First-principles data

PBEsol ΔSCF on r²SCAN+rVV10 geometries predicts that a surface Al atom (bonded to F and 4 O, and to Cl of the adsorbate; 1.8 Å below the adsorbate-free surface's top heavy atom) beside intact adsorbed HCl on amorphous Al2O3 with 7.2 F per nm² (coverage 0.90 per nm²) (remark: its lab check passed, but had no case like this; one small patch, and a learned potential made the glass; the surface is metastable, as it has a lower form; its calibration, in a metal, may not carry over; a bond of the surface opens) has a core-level Al 2p3/2 binding energy (from the vacuum level of the adsorbate-free surface, calibrated to one measured line) of 81.59 eV.